* aqueous [Mn(H3SiO4)(OH)(H2O)4], octahedral, sextet, ligand bound by 1 O, protonated at O ×3; ligand, in any protonation state: silicate: B3LYP-D4/C-PCM with 12 explicit outer waters mean Mn–O_ligand bond distance 2.147 Å, mean manganese–oxygen distance for coordinated OH⁻ 2.116 Å, average manganese–water bond length 2.297 Å, nHB donated to outer-shell waters 9, H-bond count with outer waters (solute as acceptor) 6